First-principles data

- C14 SrMg2 in P63/mmc: DFT-PBEsol a 6.422 Å, length of lattice vector c 10.23 Å; vs experiment: a = 6.44, c = 10.49 Å (C14)
- Hf2TiSe6 in R-3, rhombohedral, two-dimensional crystal, 2-layer-thick film: PBE+D3(BJ) energy of cleavage 0.48 J m-2